r2SCAN meta-GGA run on monoclinic ordered Mg0.25Zn0.75O [Cm, No. 8], (010) surface finished: surface energy per unit area = 1.26 J m-2
r2SCAN meta-GGA run on ScGa2AlO6 [R3], (01-12) surface finished: surface energy per unit area = 1.54 J m-2
r2SCAN meta-GGA run on rhombohedral LiBi2OsO6 [R3, No. 146], (11-23) surface finished: surface energy per unit area = 0.69 J m-2
r2SCAN meta-GGA run on Ni13Pt2 [P-1], (2-10) surface finished: surface energy per unit area = 1.92 J m-2
r2SCAN+rVV10 run on CsRbCu4F12 [Pmn21], (010) surface finished: surface energy per unit area = 0.60 J m-2
r2SCAN+U run on orthorhombic Mn3PdF8 [Cmmm, No. 65], (112) surface finished: surface energy per unit area = 0.64 J m-2
r2SCAN meta-GGA run on tetragonal Mn2Ru2Al [I4/mmm, No. 139], (001) surface finished: surface energy per unit area = 1.37 J m-2
r2SCAN meta-GGA run on monoclinic ZrNb3Cr2Mn6 [Cm, No. 8], (100) surface finished: surface energy per unit area = 2.09 J m-2